[r2SCAN on HSE06 geometries] rutile TiO2, Rh dopant on a Ti site, charge +2, spin 3/2, about C2 symmetry, nucleus: Ti with 6 O at 1.80 to 2.19 Å, 3.07 Å from the atom with the most spin, mean of 2 alike (remark: hardly checked against measurements for such a metal; the ground state is unsure; in a test radical the isotropic part was over 25% off the all-electron value): ⁴⁷Ti Fermi contact term a_iso = -2.24 MHz, ⁴⁷Ti anisotropic hyperfine coupling b (A∥ = a + 2b) = -0.61 MHz
[DD-PBE0 on HSE06 geometries] rock-salt MgO, B dopant on a Mg site complexed with a Ti dopant on a Mg site, charge +1, spin 1, about C1 symmetry, nucleus: Ti with 6 O at 2.08 to 2.25 Å, part of the defect and with the most spin (remark: transition-metal guests' couplings missed their lab check; much of the isotropic part may be the PAW potential's error; the orbital term is left out, and may be large): ⁴⁷Ti Fermi contact term a_iso = 39.7 MHz
[PBEsol on HSE06 geometries] m-HfO2, Ba dopant on a Hf site complexed with a Ti dopant on a Hf site, charge -1, spin 1/2, about C1 symmetry, nucleus: Ti with 6 O at 1.85 to 2.18 Å, part of the defect, 2.97 Å from the atom with the most spin (remark: transition-metal guests' couplings missed their lab check; this charge is never the stable one): ⁴⁷Ti Fermi contact term a_iso = 2.53 MHz, ⁴⁷Ti anisotropic hyperfine coupling b (A∥ = a + 2b) = 0.42 MHz